- a Si vacancy near the interface of SiO2 on Si0.75Ge0.25(110) strained to Si, 6.5 Å into the Si0.75Ge0.25 from interface 2, at a site bonded to 2 Ge + 2 Si: r²SCAN (remark: one site in one model; the same calculation in HSE06 missed its lab check) E(0/-1) − EV, with EV of Si0.75Ge0.25 0.35 eV